DFT results

formula, space group, case, method, remark, result
zinc-blende AlAs, #216, "Al-on-As antisite, spin-polarized, total moment 2 μB at charge state 0 and 1 μB at charge state -1", DD-r²SCAN, such values missed their lab check, emission FWHM at 0 K for electron capture in charge state 0 0.18 eV; emission linewidth at 0 K for hole capture by the -1 charge state 0.19 eV
diamond-cubic Ge, #227, "substitutional W atom, spin-polarized, total moment 2 μB at charge state 0 and 1 μB at charge state -1", HISS, the spin is unsure; such values missed their lab check, emission linewidth at 0 K for hole capture by the -1 charge state 0.08 eV
zircon (ZrSiO4), -, "Si vacancy, spin-polarized, total moment 2 μB at charge state 0 and 1 μB at charge state -1", DD-r²SCAN, the same atoms are lower as another defect; such values missed their lab check, emission FWHM at 0 K for electron capture in charge state 0 0.67 eV; emission linewidth at 0 K for hole capture by the -1 charge state 0.60 eV
monoclinic HfO2, P21/c, "F on O's site next to Lu on Hf's site, on the O site with 3 Hf neighbours at a mean 2.08 Å, net spin 0 μB at charge 0 and 1 μB at charge -1", HSE, depends on the cell's size; the host also self-traps holes; such values missed their lab check, emission linewidth at 0 K for hole capture by the -1 charge state 0.54 eV
rutile SnO2, #136, "C atom occupying an O lattice site, spin-polarized, total moment 0 μB at charge state 0 and 1 μB at charge state -1", DD-r²SCAN, one charge is never the lowest (negative U); a lower electronic state was found; such values missed their lab check, emission linewidth at 0 K for hole capture by the -1 charge state 0.48 eV
zinc-blende ZnS, -, "Cu atom occupying a Zn lattice site, spin-polarized, total moment 1 μB at charge state 0 and 0 μB at charge state -1", HSE, such values missed their lab check, emission FWHM at 0 K for electron capture in charge state 0 0.20 eV; emission linewidth at 0 K for hole capture by the -1 charge state 0.19 eV
HfZrO4, #7, "complex formed by the O vacancy and a Si atom occupying a Hf lattice site, O site, CN = 2 Hf + 1 Zr, ⟨d⟩ = 2.11 Å, M = 0 μB (q = 0) and 1 μB (q = -1), metastable geometry for q = -1", r²SCAN, it has rearranged away from the named sites; the host also self-traps holes; such values missed their lab check, emission linewidth at 0 K for hole capture by the -1 charge state 0.49 eV
monoclinic ZrO2, -, "Nb atom occupying a Zr lattice site, spin-polarized, total moment 1 μB at charge state 0 and 2 μB at charge state -1", DD-r²SCAN, the host also self-traps holes; such values missed their lab check, emission linewidth at 0 K for hole capture by the -1 charge state 0.56 eV
w-AlN, -, "complex formed by the H interstitial and a Zn atom occupying an Al lattice site, spin-polarized, total moment 1 μB at charge state -1 and 0 μB at charge state -2", DD-r²SCAN, one charge is never the lowest (negative U); the pair isn't bound at some charges; such values missed their lab check, emission FWHM at 0 K for electron capture in charge state -1 0.84 eV; emission linewidth at 0 K for hole capture by the -2 charge state 0.66 eV
α-quartz SiO2, #154, "complex formed by the Cu interstitial and a C atom occupying an O lattice site, μ_tot(q = -2) = 1 μB, μ_tot(q = -3) = 0 μB, q = -3 in a metastable atomic configuration", HISS, one charge is never the lowest (negative U); an unsure charge correction; such values missed their lab check, emission linewidth at 0 K for hole capture by the -3 charge state 0.59 eV
rutile GeO2, P42/mnm, "Mo on Ge's site, net spin 0 μB at charge +2 and 1 μB at charge +1", HSE, such values missed their lab check, emission FWHM at 0 K for electron capture in charge state +2 0.57 eV
B1 MgO, -, "H interstitial, spin-polarized, total moment 1 μB at charge state 0 and 0 μB at charge state -1", r²SCAN, one charge is never the lowest (negative U); such values missed their lab check, emission linewidth at 0 K for hole capture by the -1 charge state 0.75 eV
alpha-GaN, -, "complex formed by a F atom occupying a N lattice site and a Be atom occupying a Ga lattice site, spin-polarized, total moment 1 μB at charge state 0 and 0 μB at charge state -1", r²SCAN, one charge is never the lowest (negative U); such values missed their lab check, emission linewidth at 0 K for hole capture by the -1 charge state 0.44 eV
corundum (Al2O3), -, "Re atom occupying an Al lattice site, spin-polarized, total moment 3 μB at charge state +1 and 2 μB at charge state 0", r²SCAN, such values missed their lab check, emission FWHM at 0 K for electron capture in charge state +1 0.71 eV; emission linewidth at 0 K for hole capture by the 0 charge state 0.72 eV
β-Si3N4, P63/m, "Al on Si's site next to a vacancy of N, on the N site with 3 Si neighbours at a mean 1.73 Å, net spin 0 μB at charge 0 and 1 μB at charge -1", DD-r²SCAN, such values missed their lab check, emission FWHM at 0 K for electron capture in charge state 0 0.58 eV; emission linewidth at 0 K for hole capture by the -1 charge state 0.56 eV
BN, F-43m, "vacancy of B, net spin 1 μB at charge -2 and 0 μB at charge -3", HSE, such values missed their lab check, emission FWHM at 0 K for electron capture in charge state -2 0.65 eV